| Crystal | Space group | Theory | Atomic volume [Å³ per atom] |
|---|---|---|---|
| tetragonal HgO<sub>2</sub>Pr<sub>2</sub> | I4/mmm, no. 139 | r2SCAN meta-GGA | 22 |
| monoclinic Bi<sub>7</sub>InO<sub>72</sub>V<sub>24</sub> | C2, no. 5 | r2SCAN meta-GGA | 15 |
| DyScSb | P4/nmm | r²SCAN+rVV10 | 25 |
| orthorhombic RbScSe<sub>3</sub>Zn | Cmcm, no. 63 | r2SCAN meta-GGA | 27 |